First-principles data

DD-PBE0 on HSE06 geometries gives the vacancy-Mg pair (v_N–Mg_B) in cubic BN [F-43m] (charge +1, spin 1/2, about C3v symmetry, nucleus: B with 4 N at 1.55 to 1.57 Å, 2.56 Å from the atom with the most spin, mean of 3 alike) a ¹¹B isotropic HFCC of 2.36 MHz, a ¹¹B anisotropic hyperfine constant b (A∥ = a + 2b) of 0.73 MHz and a spin density integrated over the atom's Voronoi cell of 0.003 electrons.